First-principles data

DFT (r2SCAN) predicts that grain-boundary Ni in fcc Rh, S11 (113)[1-10] symmetric tilt boundary (substituting for Rh 1.3 Å from the boundary plane, one solute atom per 0.84 nm²) (remark: this method missed its lab check) has an energy of the segregated solute minus that of the solute on a substitutional site in bulk Rh of -0.08 eV.